{"compound": "Hf₃Si₃N₈", "space_group": "Pm, monoclinic", "system": "constrained to the Ge₃Si₃N₈ lattice", "method": "GGA-PBE", "hole mass (harmonic mean over directions) [m_e]": 0.814}
{"compound": "BaCaZr2O6", "space_group": "I-42m", "system": "on the lattice of SrCaZr2O6", "method": "r²SCAN", "hole mass (harmonic mean over directions) [m_e]": 1.325}
{"compound": "InGaZnO₄", "space_group": "R3m, rhombohedral", "system": "biaxially strained by +1.6% in the (0001) plane, cell otherwise fixed", "method": "RPBE", "remark": "doubtful", "hole mass (harmonic mean over directions) [m_e]": 1.096}
{"compound": "NaLaHfTiO₆", "space_group": "F-43m, cubic", "method": "LAK", "remark": "doubtful", "hole mass (harmonic mean over directions) [m_e]": 1.415}
{"compound": "InGaN2", "space_group": "R-3m", "method": "GGA-PBEsol", "remark": "doubtful", "hole mass (harmonic mean over directions) [m_e]": 0.598}
{"compound": "Hf₂ZrS₆", "space_group": "R-3, rhombohedral", "system": "biaxially strained by +2.25% in the (0001) plane, cell otherwise fixed", "method": "GGA-PBE", "hole mass (harmonic mean over directions) [m_e]": 0.747}
{"compound": "InScAl₂Se₆", "space_group": "Cm, monoclinic", "method": "LDA", "remark": "doubtful", "hole mass (harmonic mean over directions) [m_e]": 0.813}
{"compound": "MgHgSeTe", "space_group": "R3m, rhombohedral", "method": "GGA-PBEsol", "remark": "doubtful: the gap is so narrow that the bands may be inverted", "hole mass (harmonic mean over directions) [m_e]": 0.077}
{"compound": "wurtzite AlN", "space_group": "P6₃mc, hexagonal", "system": "pressurized to 9 GPa", "method": "r2SCAN+D4", "hole mass (harmonic mean over directions) [m_e]": 0.700}
{"compound": "GeSiO₄", "space_group": "I-4, tetragonal", "method": "GGA-PBE", "remark": "doubtful", "hole mass (harmonic mean over directions) [m_e]": 5.491}
{"compound": "Pb₂ZrTiO₆", "space_group": "P4/mmm, tetragonal", "method": "LDA", "hole mass (harmonic mean over directions) [m_e]": 0.419}
{"compound": "BaCaTi₂O₆", "space_group": "Pm, monoclinic", "system": "pressurized to 12 GPa", "method": "PW91", "hole mass (harmonic mean over directions) [m_e]": 1.146}
{"compound": "InAl₃O₆", "space_group": "R3, rhombohedral", "method": "LDA", "hole mass (harmonic mean over directions) [m_e]": 1.969}
{"compound": "PbZrO3", "space_group": "Amm2", "system": "-1.6% uniaxial strain along [100]", "method": "r²SCAN", "hole mass (harmonic mean over directions) [m_e]": 0.603}
{"compound": "bronze-phase TiO₂", "system": "+1.6% (001) biaxial strain", "method": "GGA-PBEsol", "remark": "doubtful", "hole mass (harmonic mean over directions) [m_e]": 3.957, "experiment": "unstrained TiO2 (anatase, I41/amd): hole mass = 0.8 m_e"}
{"compound": "GaAlP2", "space_group": "P3m1", "method": "GGA-PBE", "hole mass (harmonic mean over directions) [m_e]": 0.312}
{"compound": "Ge₃Si₇", "space_group": "R3m, rhombohedral", "system": "+1.6% (010) biaxial strain", "method": "GFN1-xTB (tight binding)", "hole mass (harmonic mean over directions) [m_e]": 0.216, "energy relative to the unstrained cell [meV/atom]": 5.541, "mean in-plane stress, positive in tension [GPa]": 2.426}
{"compound": "Hf2Zr3O10", "space_group": "C2/m", "method": "GGA-PBE", "remark": "doubtful", "hole mass (harmonic mean over directions) [m_e]": 0.718}
{"compound": "BaSrZr₂O₆", "space_group": "P4/mmm, tetragonal", "system": "biaxially strained by -2.4% in the (110) plane, cell otherwise fixed", "method": "GGA-PBEsol", "hole mass (harmonic mean over directions) [m_e]": 1.206}
{"compound": "tetragonal SnTiO3", "space_group": "P4mm", "method": "WC", "hole mass (harmonic mean over directions) [m_e]": 0.452}
{"compound": "ScInSi₂O₇", "space_group": "C2, monoclinic", "system": "biaxially strained by +2% in the (010) plane, cell otherwise fixed", "method": "r2SCAN+rVV10", "hole mass (harmonic mean over directions) [m_e]": 2.383}
{"compound": "Zn₂HfPbO₆", "space_group": "R3, rhombohedral", "method": "GGA-PBE", "remark": "doubtful", "hole mass (harmonic mean over directions) [m_e]": 3.260}
{"compound": "delafossite CuYO2", "space_group": "R-3m", "method": "GGA-PBEsol", "remark": "doubtful", "hole mass (harmonic mean over directions) [m_e]": 1.611}
{"compound": "MgSnN₂", "space_group": "P3m1, trigonal", "method": "mBJ", "remark": "doubtful", "hole mass (harmonic mean over directions) [m_e]": 0.744}